CoNb3S6 (space group P6322), (0001) surface by RPBE => RPBE molecular adsorption energy of CO2 -0.15 eV
orthorhombic ErAsTe(101) surface (space group Pnma) by RPBE => RPBE molecular adsorption energy of CO2 -0.17 eV